r²SCAN gives Sc4Ag4Te7Se (R3m) a calculated electronic band gap of 0.75 eV.
HSE06 gives LiTaRhTl (F-43m) a calculated electronic band gap of 1.61 eV.
r²SCAN gives L12 Ni$_3$Si (+3.6% [110]/[001] shear strain) a calculated electronic band gap of 0.00 eV. When unstrained Ni3Si (Pm-3m) is measured, the band gap is 0 eV (metallic, no gap).
TASK predicts that Sn$_2$Zr$_2$S$_5$Se$_3$ (P3m1, #156) (at 8 GPa) has a calculated electronic band gap of 0.71 eV.
HSE06 gives Sn$_5$S$_2$Se$_3$ (I4/mmm, #139) (constrained to the Ge$_5$S$_2$Se$_3$ lattice) a calculated electronic band gap of 0.00 eV.
HSE06 predicts that 3R-AgInO$_2$ (+3.38% [1$\bar{1}$00]/[11$\bar{2}$0] shear strain) has a calculated electronic band gap of 1.60 eV. Experiment gives unstrained AgInO2 (α, delafossite, R-3m) a band gap of 1.92 eV.
r²SCAN-L predicts that Ir$_2$Ru$_4$Nb$_3$Hf$_3$ (P4/mmm, #123) (constrained to the Hf$_3$Zr$_3$Ru$_4$Ir$_2$ lattice) has a calculated electronic band gap of 0.00 eV.
PBEsol predicts that SnPb$_4$S$_2$Se$_3$ (R$\bar{3}$m, #166) (ε$_{biax}$ = +2% in the (0001) plane) has a calculated electronic band gap of 0.00 eV.
SCAN predicts that Mg$_2$GeO$_4$ (I$\bar{4}$2d, #122) (ε$_{biax}$ = -1.5% in the (001) plane) has a calculated electronic band gap of 3.97 eV. When Mg2GeO4 (spinel, Fd-3m) is measured, the optical gap is 5.1 eV (film, spectroscopic ellipsometry).
HSE06 predicts that Sn$_7$Si$_2$C$_3$ (P3m1, #156) has a calculated electronic band gap of 0.00 eV.
HSE06 predicts that Cu$_3$AsS$_4$ (P$\bar{4}$3m, #215) (ε_[001] = +1%, uniaxial) has a calculated electronic band gap of 0.00 eV. As measured, unstrained Cu3AsS4 (phase not stated) has a band gap of 1.24 eV (298 K).
rev-vdW-DF2 gives Nb$_2$Se (P4/nmm, #129) (+2% biaxial (001) strain at constant perpendicular cell length) a calculated electronic band gap of 0.00 eV.
mBJ predicts that HgCd$_3$Se$_4$ (Pmm2, #25) has a calculated electronic band gap of 1.33 eV.
r²SCAN+D3(BJ)-ATM gives AlIr$_6$Zn$_5$ (Immm, #71) (ε_[100] = -2%, uniaxial) a calculated electronic band gap of 0.00 eV.
TM predicts that AlZn$_3$Pt$_4$ (I4/mmm, #139) has a calculated electronic band gap of 0.00 eV.
LDA predicts that Zr$_6$GeSb (Pm$\bar{3}$, #200) has a calculated electronic band gap of 0.00 eV.